Calculated properties

According to rev-vdW-DF2//r2SCAN+rVV10, the reaction [C4H7O]* + Mo(CO)6 → [C4H7O]Mo(CO)5* + CO at a full inhibitor layer of butanal (bound by butanal → C4H7O* + ½ H2; 4.0 per nm²) on bare W(110) (1.48 nm² cell) (remark: not checked against measurements; from a constrained structure, not a true saddle) has an E$_{TS}$ relative to the separated reactants of 1.75 eV and an activation barrier relative to the adsorbed state of 2.02 eV.